DFT results

r2SCAN+rVV10 run on zinc phosphorus triselenide (R3̄) finished: bulk modulus = 32 GPa
r2SCAN meta-GGA run on Pd8In2Te (P4/mmm) finished: ρλ along the worst axis = 31.8 ×10⁻¹⁶ Ω m²